Computed values

[r2SCAN] BaRhCu (No. 187): d_NN(Rh–Cu) = 2.44 Å, d_NN(Ba–Cu) = 3.37 Å